{"formula": "CoCp(CO)2 adsorbed on Ru(0001), with a quarter layer of O in hcp hollows (2×2)", "case": "coverage 0.99 per nm², intact", "xc": "rev-vdW-DF2", "remark": "not checked against measurements", "energy of adsorption, negative when adsorption is favorable [eV]": -3.00}
{"formula": "dicobalt hexacarbonyl tert-butylacetylene adsorbed on bare monoclinic HfO2(-111)", "case": "intact molecule, surface coverage 0.76 nm^-2", "xc": "rev-vdW-DF2//r2SCAN+rVV10", "remark": "not checked against measurements; at best metastable, as a reacted form is lower in r2SCAN+rVV10", "energy of adsorption, negative when adsorption is favorable [eV]": -1.39}
{"formula": "ZrCp(NMe2)3 adsorbed on β-Si3N4(0001) with 6.0 F and 6.0 NH per nm²", "case": "intact molecule, surface coverage 0.67 nm^-2", "xc": "rev-vdW-DF2//r2SCAN+rVV10", "remark": "not checked against measurements", "energy of adsorption, negative when adsorption is favorable [eV]": -0.58}
{"formula": "SiH2Cl2 adsorbed on Si-terminated ZrSi2(021) (axes c < a < b)", "xc": "optB88-vdW//rev-vdW-DF2", "remark": "the same calculation in rev-vdW-DF2 missed its lab check", "E_ad (negative = bound) [eV]": -0.50, "ΔE_form with HCl, SiH₄ and H₂ gases as the energy reference [eV]": -2.15}
{"formula": "HCl on amorphous SiO₂ (4.1 F per nm²)", "case": "intact molecule, surface coverage 0.69 nm^-2", "xc": "r2SCAN+rVV10", "remark": "not checked against measurements; one small patch, and a learned potential made the glass; the surface is metastable, as it has a lower form", "energy of adsorption, negative when adsorption is favorable [eV]": -0.28}
{"formula": "TiCl₄ on amorphous Al₂O₃ (7.2 F per nm²)", "case": "intact molecule, surface coverage 0.90 nm^-2", "xc": "RPBE-D3//r2SCAN+rVV10", "remark": "not checked against measurements; partly dissociated, with a bond stretched by over 18%; one small patch, and a learned potential made the glass; the surface is metastable, as it has a lower form; a bond of the surface opens", "energy of adsorption, negative when adsorption is favorable [eV]": -1.19}
{"formula": "HexSH adsorbed on Si(100)-(2×1), with one OH and one H on each dimer, and every OH on the same side of the row", "case": "coverage 0.85 per nm², intact", "xc": "rev-vdW-DF2//r2SCAN+rVV10", "remark": "not checked against measurements", "energy of adsorption, negative when adsorption is favorable [eV]": -0.75}
{"formula": "AlMe3 adsorbed on bare Cu(110)", "case": "coverage 0.93 per nm², intact", "xc": "rev-vdW-DF2", "remark": "the same calculation in r2SCAN+rVV10 missed its lab check; counts from the monomer, though the vapour can be largely dimers", "energy of adsorption, negative when adsorption is favorable [eV]": -1.37}
{"formula": "InMe3 adsorbed on GaN(0001), with NH2 on three in four of the top Ga atoms and NH3 on the rest", "case": "coverage 0.95 per nm², intact", "xc": "HSE06-D3//r2SCAN+rVV10", "remark": "not checked against measurements; the slab has an unscreened polarization field", "energy of adsorption, negative when adsorption is favorable [eV]": -0.90}
{"formula": "H₂O on fluorinated wurtzite ZnO(101̄0) with 11.9 F/nm²", "case": "intact molecule, surface coverage 0.75 nm^-2", "xc": "RPA@PBEsol//r2SCAN+rVV10", "remark": "not checked against measurements; the surface is metastable, as it has a lower form", "energy of adsorption, negative when adsorption is favorable [eV]": -0.62}
{"formula": "atomic F adsorbed on bare CoSi2(111), ending in a Si-Co-Si trilayer", "case": "coverage 0.91 per nm²", "xc": "r2SCAN+rVV10", "remark": "not checked against measurements", "energy of adsorption, negative when adsorption is favorable [eV]": -4.95, "binding energy relative to ½ F₂ (negative = more stable than ½ F₂) [eV]": -4.08}
{"formula": "AlI adsorbed on Al-terminated theta-CuAl₂(001)", "xc": "rev-vdW-DF2", "remark": "this method missed its lab check", "E_ad (negative = bound) [eV]": -1.92, "formation energy referenced to solid Al and gas-phase HI and H₂ [eV]": -1.43}
{"formula": "C6H6 adsorbed on Co(0001)", "xc": "rev-vdW-DF2", "remark": "this method missed its lab check", "E_ad (negative = bound) [eV]": -1.63, "formation energy relative to CH₄(g) and H₂(g) [eV]": 4.73}
{"formula": "SiCl₃I/C54-TiSi₂(111) (Si-terminated, Si precoverage 8.8 nm⁻²)", "case": "lateral cell area: 1.36 nm²", "xc": "optB88-vdW//rev-vdW-DF2", "remark": "the same calculation in rev-vdW-DF2 missed its lab check on clean surfaces", "E_ad (negative = bound) [eV]": -0.61, "adsorption energy penalty vs. the clean surface (positive = weaker binding) [eV]": -0.03}
{"formula": "SiH3(NMe2) adsorbed on fluorinated bixbyite In2O3(111), with 3.4 bridging F per nm²", "case": "intact molecule, surface coverage 0.56 nm^-2", "xc": "rev-vdW-DF2//r2SCAN+rVV10", "remark": "not checked against measurements; at best metastable, as a reacted form is lower in r2SCAN+rVV10; a bond of the surface opens", "energy of adsorption, negative when adsorption is favorable [eV]": -1.04}
{"formula": "atomic Cl adsorbed on fluorinated anatase TiO2(101), with 5.2 terminal F and 5.2 bridging F per nm²", "case": "at an adsorbate coverage of 0.86 per square nanometre", "xc": "HSE06-D3//r2SCAN+rVV10", "remark": "not checked against measurements", "energy of adsorption, negative when adsorption is favorable [eV]": -0.19, "binding energy relative to ½ Cl₂ (negative = more stable than ½ Cl₂) [eV]": 1.13}